Calculated properties

When Au5Si2Bi2 [P-1] is calculated with DFT-r2SCAN, the ρ is 12.4 g/cc.
When AgAl2O2(PO4) [#15] is calculated with DFT-r2SCAN, the Bader partial charge averaged over Ag sites is 0.73 e, the Bader partial charge averaged over Al sites is 2.59 e, the Bader partial charge averaged over P sites is 3.91 e and the Bader partial charge averaged over O sites is -1.64 e.
We ran r²SCAN+rVV10 on C5H4BaN2O5 [#2] and found that its m* of holes at 2° from the a-axis is 6.6 m_0.
When Sr3Ge5 [#63] is calculated with DFT-r2SCAN, the interband contribution to ε2 at 0.5 eV is 23, the interband contribution to ε2 at 0.75 eV is 31, the interband contribution to ε2 at 1 eV is 15, the interband contribution to ε2 at 1.25 eV is 12, the interband contribution to ε2 at 1.5 eV is 15 and the interband contribution to ε2 at 2 eV is 12.
We ran DFT-r2SCAN on Ni2RhPt3 [P4/mmm] and found that its unscreened free-carrier plasma energy ħω_p is 6.84 eV, its lowest of the three principal unscreened plasma energies is 6.02 eV, its negative of the ratio of the real to the imaginary part of the permittivity at 633 nm is 0.75, its opaque-surface solar absorptance α_sol is 25 %, its fraction of daylight transmitted by a 10-nm-thick film is 17 % and its spectral width of the hyperbolic regime is 0.00 eV.
We ran r²SCAN+rVV10 shifted to the HSE06 gap on C9H14O6 [#4] and found that its n (λ = 589 nm, E at 16° to c) is 1.58, its refractive index along the b axis at 589 nm is 1.62 and its refractive index n at 25° from [100] (λ = 589 nm) is 1.65.
We ran DFT-r2SCAN on V3WIr4 [#65] (remark: metallic, and in good metals electrons carry most of the heat) and found that its B/G is 2.12, its longitudinal wave speed cL is 5.51 km/s, its sound velocity vT (shear mode) is 2.97 km/s, its average elastic wave velocity vm is 3.31 km/s, its θD is 409 K and its lower limit of lattice thermal conductivity is 1.1 W/m·K.
When TlTmS2 [#166] is calculated with r²SCAN+rVV10, the B/G is 1.73, the longitudinal wave speed cL is 3.67 km/s, the sound velocity vT (shear mode) is 2.10 km/s, the average elastic wave velocity vm is 2.33 km/s, the θD is 238 K and the lower limit of lattice thermal conductivity is 0.51 W/m·K.
We ran DFT-r2SCAN on CrPd6Bi [#123] and found that its 3d orbital population per Cr atom (occupied states) is 4.8, its EF-referenced center of mass of the occupied Cr 3d partial DOS is -1.70 eV, its 4d orbital population per Pd atom (occupied states) is 9.4, its EF-referenced center of mass of the occupied Pd 4d partial DOS is -2.69 eV, its 6s orbital population per Bi atom (occupied states) is 1.7 and its EF-referenced center of mass of the occupied Bi 6s partial DOS is -11.34 eV.
We ran DFT-r2SCAN on La4Ge3S12 [#161] and found that its basal-plane hole effective mass is 1.6 m_0 and its hole effective mass along the c axis is 2.5 m_0.
When SrBiCuS3 [Pnma] is calculated with DFT-r2SCAN, the modulus of the bismuth nuclear quadrupole coupling e²Qq/h is 285 MHz, the Bi NQR frequency ν_NQR (highest line) is 47.4 MHz, the copper electric field gradient (Vzz) is 3.88 ×10²¹ V/m², the (Vxx − Vyy)/Vzz at the Cu site is 0.18, the modulus of the copper nuclear quadrupole coupling e²Qq/h is 20.6 MHz and the Cu NQR frequency ν_NQR (highest line) is 10.4 MHz.
We ran r²SCAN+rVV10 on K2AgBi [Cmcm] and found that its electron effective mass along the b axis is 0.21 m_0, its effective electron mass in the c direction is 0.21 m_0 and its electron effective mass me* along the a direction is 0.36 m_0.
When Sc3PdGaAl2Ge2 [Amm2] is calculated with DFT-r2SCAN, the minimum palladium–aluminum bond distance d_min is 2.57 Å, the minimum aluminum–germanium bond distance d_min is 2.58 Å, the minimum gallium–germanium bond distance d_min is 2.62 Å and the minimum scandium–palladium bond distance d_min is 2.79 Å.
When Sr2ZnSbO6 [#87] is calculated with DFT-r2SCAN, the unscreened free-carrier plasma energy ħω_p is 2.16 eV, the energy of the lowest-lying plasmon is 1.70 eV, the above-plasmon transparency window width is 0.00 eV, the opaque-surface solar absorptance α_sol is 74 %, the fraction of daylight transmitted by a 10-nm-thick film is 95 % and the spectral width of the hyperbolic regime is 0.00 eV.
We ran DFT-r2SCAN on GdNiIn [#189] and found that its modulus of the indium nuclear quadrupole coupling e²Qq/h is 43.0 MHz and its In NQR frequency ν_NQR (highest line) is 7.15 MHz.
We ran r²SCAN+rVV10 on RbAsPo2 [#166] and found that its E above hull is 162 meV atom⁻¹, its cohesive energy is 2.52 eV per atom, its ρ is 6.66 g/cc and its heat of formation with spin-orbit effects included is -0.281 eV per atom.